Computed values

bare tungsten(110), reaction C11H26NSi* → C8H17* + C3H9NSi* at a full inhibitor layer of (dimethylamino)dimethyl(octyl)silane (bound by SiMe2(nOct)(NMe2) → SiC11H26N* + CH3*; 1.3 per nm²), 1.48 nm² of surface per supercell by transition-state theory on r2SCAN+rVV10 (remark: this method missed its lab check on layers' densities and losses; an unconfirmed saddle; the saddle may be that of another motion; with estimated vibrations) => activation energy of the forward reaction from the local Arrhenius slope at 250 °C 0.66 eV, log10 of the forward pre-exponential factor (in s⁻¹) at 250 °C 13.5, log10 of the forward reaction rate constant in s⁻¹, T = 250 °C 7.1, log10 of the site-normalized forward reaction rate in s⁻¹ at 250 °C, treating the reaction as irreversible 7.1
bare ruthenium(0001), reaction Hf(NMe2)4 → Hf(NMe2)3* + NMe2* (Hf(NMe2)4 = tetrakis(dimethylamido)hafnium) at a full inhibitor layer of butylsilane (bound by SiH3(nBu) → SiC4H10* + H2; 6.3 per nm²), surface cell area 1.57 nm², p = 10 Pa by transition-state theory on r2SCAN+rVV10 (remark: not checked against measurements; a surface atom is drawn up, over an unknown barrier; from a constrained structure, not a true saddle; its electronic state is in doubt; the final products' energy is unknown; the inhibitors move aside, over an unknown barrier; the reference layer relaxed to a lower form; with estimated vibrations) => log10 of the net turnover frequency in s⁻¹ at 150 °C, neglecting competing reactions -81.3, log10 of the net turnover frequency in s⁻¹ at 250 °C, neglecting competing reactions -67.1, log10 of the net turnover frequency in s⁻¹ at 350 °C, neglecting competing reactions -57.3
amorphous HfO2 with 6.7×10¹⁴ OH/cm², full inhibitor layer of FC6H4NH2 (bound by FC6H4NH2 + OH* → C6H5NF* + H2O), in-plane cell area 1.19 nm², areal density of 3.3 molecules/nm² by optB88-vdW//r2SCAN+rVV10 (remark: r2SCAN+rVV10 missed its lab check on layers' densities and losses; one patch of a glass that a learned potential made) => mean reaction energy per molecule 0.05 eV
pristine TiN(100), Mo(CO)6 adsorbed, 1.16 nm² of surface per supercell by transition-state theory on optB88-vdW//r2SCAN+rVV10 (remark: not checked against measurements) => molecular desorption activation energy from the local Arrhenius slope at 250 °C 1.29 eV, 150 °C rate constant for desorption as the intact molecule, as log10(k/s⁻¹) 4.2, 250 °C rate constant for desorption as the intact molecule, as log10(k/s⁻¹) 7.2, 350 °C rate constant for desorption as the intact molecule, as log10(k/s⁻¹) 9.1, 450 °C rate constant for desorption as the intact molecule, as log10(k/s⁻¹) 10.5
methylated amorphous SiO2 as a model for SiOCH, with 2.8 Si–CH3 nm⁻² and 1.4 OH nm⁻², reaction O-H* + Ru(EtCp)(dmpd) → O-Ru(EtCp)* + Hdmpd (Ru(EtCp)(dmpd) = (2,4-dimethylpentadienyl)(ethylcyclopentadienyl)ruthenium) at a full inhibitor layer of butylphosphonic acid (bound by BuPO3H2 + OH* → PC4H10O3* + H2O; 0.7 per nm²), surface cell area 1.45 nm², p = 10 Pa by transition-state theory on HSE06-D3(BJ)//r2SCAN+rVV10 (remark: not checked against measurements; from a constrained structure, not a true saddle; one patch of a glass that a learned potential made; the slab may have a lower form; the top may be a constrained point on the way into the layer; with estimated vibrations) => log10 of the first-order rate constant for reaction of the adsorbed species, in s⁻¹, at 250 °C -7.5
bare Cu(111), reaction SiH2(NEt2)2 → C8H21N2Si* + H* (by C-H scission; SiH2(NEt2)2 = bis(diethylamino)silane) at a full inhibitor layer of butanethiol (bound by BuSH → C4H9S* + ½ H2; 6.1 per nm²), 1.48 nm² cell, gas at 10 Pa by transition-state theory on r2SCAN+rVV10 (remark: not checked against measurements; a surface atom is drawn up, over an unknown barrier; from a constrained structure, not a true saddle; with estimated vibrations) => Arrhenius parameter Ea for the rate constant from the adsorbed state at 250 °C 3.36 eV, log10 of the pre-exponential factor for the reaction from the adsorbed state in s⁻¹ at 250 °C 12.2, log10 of the first-order rate constant for reaction of the adsorbed species, in s⁻¹, at 250 °C -20.1, log10 of the probability of reaction per gas-surface collision at 250 °C -35.6